Simulation summary

Crystal; Space group; System; Method; Remark; Result
ordered AlSb₀.₂₅As₀.₇₅; P4̄3m; silicon replacing aluminum; r2SCAN+rVV10 with HSE06 band edges; -; "transition level above valence band (+1/0) 1.33 eV; transition level below conduction band (+1/0) 0.03 eV"
A-type La₂O₃; -; strontium-fluorine pair (Sr_La–F_O); r2SCAN; -; metastable transition level above valence band (-1/-2) 3.75 eV
La₃SbO₃; C2/m; fluorine replacing oxygen, 4i position, fractional coordinates 0.31, 0, 0.59; HSE06; -; "transition level above valence band (+1/0) 0.72 eV; transition level below conduction band (+1/0) 0.58 eV; transition level above valence band (0/-1) 0.91 eV; transition level below conduction band (0/-1) 0.39 eV"
Ti₂BaO₅; C2/m; (001) surface, top layer half a layer of Ba, then O, from the bulk band edges; HSE06; -; electron affinity 1.75 eV
Be₂Na₄K₂O₅; P4₂/mnm; oxygen vacancy, Wyckoff position 2a (0, 0, 0); r2SCAN with HSE06 band edges; further charges may be stable; "unpaired electrons (charge +2) 0.00; unpaired electrons (charge +1) 1; unpaired electrons (charge 0) 0.00"
2H-InCuO₂; P6₃/mmc; indium-on-copper antisite defect; DD-RSH-CAM; further charges may be stable; "transition level above valence band (+2/+1) 0.26 eV; transition level below conduction band (+2/+1) 2.25 eV; transition level above valence band (+1/0) 2.35 eV; transition level below conduction band (+1/0) 0.15 eV"
NbP2S8; P-4n2; (001) surface, ending in 2 S over P; r2SCAN; -; outer atoms move out from slab middle (S) 0.03 Å
CdRb₂CsH₅; I4/mcm; indium replacing cadmium; r2SCAN with HSE06 band edges; -; "zero phonon line (hole capture at charge 0) 2.75 eV; relaxation energy (hole capture at charge 0) 1.68 eV; mean phonon energy (hole capture at charge 0) 96 meV; classical barrier to nonradiative capture (hole capture at charge 0) 0.17 eV; emission peak if radiative (hole capture at charge 0) 1.07 eV; emission width at 300 K (hole capture at charge 0) 0.97 eV"
NiLaSi₂; Cmcm; neutral nickel vacancy, in the nickel-rich limit; r2SCAN; -; formation energy 2.03 eV
simple cubic Sb; -; (210) surface, top layer half a layer of Sb, then Sb; r2SCAN+rVV10; -; tensile surface stress averaged over directions 0.1 N/m
ReCsO₄; Pnma; (101) surface, top layer O, then Cs, from the bulk band edges; r2SCAN; -; ionization potential 7.18 eV
MgZn7Se8; F-43m; (110) surface, ending in Zn4Se4 over MgZn3Se4, from the bulk band edges; r2SCAN; -; ionization potential 6.10 eV